Calculated properties

Sr4AgZn (P4/mmm, No. 123) | r²SCAN | ΔEf: -0.14 eV/atom